PBEsol ΔSCF on r²SCAN+rVV10 geometries run on (-111)-oriented monoclinic ZrO2 after surface hydroxylation (4.5 × 10¹⁴ OH/cm² in bridging sites), surface Zr atom (bonded to 6 O, and to N of the adsorbate; 1.3 Å below the adsorbate-free surface's top heavy atom) beside intact adsorbed (3-aminopropyl)triethoxysilane, θ = 0.75 nm⁻² (remark: its lab check passed, but had no case like this; its calibration, in a metal, may not carry over; a bond of the surface opens; less sure for a transition metal in a compound) finished: Zr 3d5/2 binding energy (referenced to the vacuum level of the adsorbate-free surface, calibrated to one measured line) = 185.92 eV
r²SCAN ΔSCF on r²SCAN+rVV10 geometries run on α-cristobalite SiO2(101) with 4.9 single silanols per nm², Zr atom (bonded to 4 O, and to O of the surface) of intact adsorbed Zr(OEt)4, coverage 0.61 per nm² (remark: its lab check passed, but had no case like this; its calibration, in a metal, may not carry over; less sure for a transition metal in a compound) finished: Zr 3d5/2 binding energy (referenced to the vacuum level of the adsorbate-free surface, calibrated to one measured line) = 186.98 eV